DFT results

| Compound | Space group | System | Method | Remark | Result |
|---|---|---|---|---|---|
| FeAlF5 | Immm | +2.25% uniaxial strain along [010], other dimensions held | PET-OMat-S (machine-learned potential) | - | energy relative to the unstrained structure 2.586 meV per atom; uniaxial stress σ (positive in tension) 2.925 GPa |
| BaSrTi2O6 | I4mm | +4.5% uniaxial strain along [100] | PET-OMAD-S (machine-learned potential) | - | energy relative to the unstrained structure 19.11 meV per atom; uniaxial stress σ (positive in tension) 11.07 GPa |
| skutterudite iridium triantimonide | - | -1.6% uniaxial strain along [111] | SevenNet-0 (machine-learned potential) | - | energy relative to the unstrained structure 1.088 meV per atom; uniaxial stress σ (positive in tension) -0.832 GPa |
| cubic strontium titanium trioxide | - | -3% uniaxial strain along [001] | rigid-ion Morse (force field) | - | energy relative to the unstrained structure 6.473 meV per atom; uniaxial stress σ (positive in tension) -5.916 GPa |
| permingeatite (Cu3SbSe4) | - | +2% biaxial strain in the (001) plane | PET-OMAD-S (machine-learned potential) | - | energy relative to the unstrained structure 2.938 meV per atom; average in-plane stress (tensile positive) 1.046 GPa |
| CuAu-ordered Ga2AsP | - | +1% biaxial strain in the (001) plane | GGA-PBEsol | - | energy relative to the unstrained structure 1.660 meV per atom; average in-plane stress (tensile positive) 1.224 GPa |
| Fe2AsCl | - | two-dimensional crystal, +0.8% uniaxial strain along a shortest lattice vector | PET-OMat-S (machine-learned potential) | - | energy relative to the unstrained structure 0.002 meV per atom; uniaxial stress as force per unit width (positive for tension) 0.001 N/m |
| LiFeP | P4/nmm | +4.5% uniaxial strain along [110], other dimensions held | PET-OMAD-S (machine-learned potential) | - | energy relative to the unstrained structure 13.43 meV per atom; uniaxial stress σ (positive in tension) 7.316 GPa |
| novgorodovaite (CaCH2O3Cl) | - | -0.5% biaxial strain in the (001) plane | PET-OMat-S+D3(BJ) (machine-learned potential) | - | energy relative to the unstrained structure 0.269 meV per atom; average in-plane stress (tensile positive) -0.732 GPa |
| NbW3 | P4/mmm | +4.5% shear strain between [100] and [001] | PET-OMAD-S (machine-learned potential) | - | energy relative to the unstrained structure 9.885 meV per atom; shearing stress (τ) 4.404 GPa |
| ZrSn2S6 | - | two-dimensional crystal, +1% biaxial strain in its plane | GGA-PBE | - | energy relative to the unstrained structure 1.682 meV per atom; average in-plane stress σ2D (+ tensile, − compressive) 0.773 N/m |
| In5AlAs6 | Cm | +1.5% uniaxial strain along [100] | r2SCAN meta-GGA | - | energy relative to the unstrained structure 1.695 meV per atom; uniaxial stress σ (positive in tension) 1.315 GPa |
| InGaAlP3 | P3m1 | -3% biaxial strain in the (0001) plane, other dimensions held | PET-OMat-S (machine-learned potential) | - | energy relative to the unstrained structure 23.46 meV per atom; average in-plane stress (tensile positive) -5.880 GPa |
| In6Se5S | - | two-dimensional crystal, +1.2% biaxial strain in its plane | PET-MAD-S 1.6 (machine-learned potential) | - | energy relative to the unstrained structure 2.151 meV per atom; average in-plane stress σ2D (+ tensile, − compressive) 0.805 N/m |
| Zn2SSe | P3m1 | +1% biaxial strain in the (0001) plane | r2SCAN meta-GGA | - | energy relative to the unstrained structure 1.568 meV per atom; average in-plane stress (tensile positive) 1.463 GPa |
| In2GeSiO7 | Cm | +3.6% biaxial strain in the (001) plane | GGA-PBEsol | - | energy relative to the unstrained structure 15.49 meV per atom; average in-plane stress (tensile positive) 5.774 GPa |
| SnSSe | - | two-dimensional crystal, +1.6% biaxial strain in its plane | GGA-PBEsol | - | energy relative to the unstrained structure 4.815 meV per atom; average in-plane stress σ2D (+ tensile, − compressive) 1.284 N/m |
| Ba3ZrTi2O9 | P4/mmm | +4.5% shear strain between [110] and [001] | MACE-MPA-0 (machine-learned potential) | doubtful: the cells may differ in a second way, such as a distortion that only some of them made, so their differences needn't come from the stated change | energy relative to the unstrained structure -3.451 meV per atom |
| Sn6Ge3Si | R3m | -0.8% biaxial strain in the (0001) plane | GFN1-xTB (tight binding) | - | energy relative to the unstrained structure 0.906 meV per atom; average in-plane stress (tensile positive) -0.702 GPa |
| Tl2Y2S3O | Pm | +1% biaxial strain in the (001) plane | PET-MAD-S 1.6 (machine-learned potential) | - | energy relative to the unstrained structure 1.631 meV per atom; average in-plane stress (tensile positive) 1.088 GPa |
| LaYSc2O6 | I-42m | +0.5% biaxial strain in the (110) plane | GGA-PBEsol | - | energy relative to the unstrained structure 0.591 meV per atom; average in-plane stress (tensile positive) 1.785 GPa |
| WMo2S6 | Cm | +0.75% uniaxial strain along [010] | optB88-vdW | - | energy relative to the unstrained structure 0.646 meV per atom; uniaxial stress σ (positive in tension) 1.488 GPa |
| Ni3Ga2Sn2 | Cm | -1% uniaxial strain along [100] | MACE-MPA-0 (machine-learned potential) | - | energy relative to the unstrained structure 0.434 meV per atom; uniaxial stress σ (positive in tension) -0.836 GPa |
| Pb2HfTiO6 | Fm-3m | -0.75% biaxial strain in the (001) plane | PET-MAD-S 1.6+D3(BJ) (machine-learned potential) | - | energy relative to the unstrained structure 1.700 meV per atom; average in-plane stress (tensile positive) -2.821 GPa |
| Ga5AlN6 | Cm | +2.4% biaxial strain in the (001) plane | PET-OMAD-S (machine-learned potential) | - | energy relative to the unstrained structure 16.13 meV per atom; average in-plane stress (tensile positive) 9.124 GPa |
| copper zinc tin sulphide | I-42m | +1% uniaxial strain along [001] | GGA-PBE | - | energy relative to the unstrained structure 0.304 meV per atom; uniaxial stress σ (positive in tension) 0.503 GPa |
| BaCu2O2 | I41/amd | -3% biaxial strain in the (100) plane | CHGNet 0.3.0 (machine-learned potential) | - | energy relative to the unstrained structure 13.08 meV per atom; average in-plane stress (tensile positive) -4.242 GPa |
| A15 Ti3Ir | Pm-3n | -0.8% uniaxial strain along [111] | PET-MAD-S 1.6 (machine-learned potential) | - | energy relative to the unstrained structure 0.434 meV per atom; uniaxial stress σ (positive in tension) -1.052 GPa |
| ScInN2 | Pmn21 | +2.4% uniaxial strain along [001], other dimensions held | r2SCAN meta-GGA | - | energy relative to the unstrained structure 4.811 meV per atom; uniaxial stress σ (positive in tension) 4.264 GPa |
| Ni3ISn2N | R3m | -1% uniaxial strain along [1-100] | MACE-MPA-0 (machine-learned potential) | - | energy relative to the unstrained structure 0.236 meV per atom; uniaxial stress σ (positive in tension) -0.448 GPa |
| In3AlP2As2 | R3m | +0.75% uniaxial strain along [1-100] | GGA-PBE | - | energy relative to the unstrained structure 0.373 meV per atom; uniaxial stress σ (positive in tension) 0.623 GPa |
| B3 aluminium arsenide | - | +1% biaxial strain in the (001) plane, other dimensions held | GFN1-xTB (tight binding) | - | energy relative to the unstrained structure 1.917 meV per atom; average in-plane stress (tensile positive) 1.377 GPa |